Simulation summary

When a F interstitial (F(i)) in alpha-Al2O3 (lowest-energy structure on the migration pathway) is calculated with r²SCAN (remark: a rival form or path lies close; not checked against measurements), the lowest eigenvalue of the elastic dipole tensor in charge state +1, with the Fermi level at the VBM (positive for lattice expansion) is 14.0 eV, the second-largest principal value of the elastic dipole tensor Pij at q = +1 with the Fermi level at the valence band edge (positive sign for expansion) is 21.0 eV and the elastic dipole tensor, max. principal value (q = +1, EF at VBM, > 0 for expansion) is 23.4 eV.

We ran harmonic transition-state theory on optB88-vdW//rev-vdW-DF2 on the surface reaction HCOOH_ads → COOH_ads + H_ads on Mo(110) with 7.1 × 10¹⁴ cm⁻² of preadsorbed F (lateral cell area: 1.12 nm²) (remark: the same calculation in rev-vdW-DF2 missed its lab check on clean surfaces' barriers; the barrier may be too high, as the path starts above the reactants' lowest state; the layer rearranges into a higher form than its reference, and a lower one may exist; any barrier to entering the layer is left out) and found that its log10(sr) at 300 °C, with sr the reactive sticking coefficient without blocking by the layer is 0.0.

We ran HSE06 on r2SCAN geometries on a Zn atom (bonded to 4 O; 2.58 Å from the defect) at interstitial H (charge -1; as H on metal; nearest metals Zn at 1.6 Å, In at 1.9 Å, Zn at 2.6 Å, Ga at 3.0 Å and In at 3.3 Å) in a-InGaZnO4 (remark: such values missed their lab check; a learned potential made the glass; usually not the lowest form at this charge) and found that its nuclear quadrupole coupling constant C_Q of ⁶⁷Zn is 43.4 MHz.

When ZrCl4 on clean W(110) (molecularly adsorbed at 0.88 per nm²) is calculated with r2SCAN+rVV10 (remark: partly dissociated, with a bond stretched by over 18%), the distortion energy of the surface on adsorption is 0.33 eV, the adsorbate deformation energy is 3.84 eV, the adsorbate-surface interaction energy E_int at the adsorbed geometry is -7.61 eV, the dispersion component of the adsorption energy from the nonlocal correlation functional is -0.86 eV, the ΔE_ZPE on adsorption is 0.02 eV and the highest harmonic wavenumber of the adsorbate is 299 1/cm.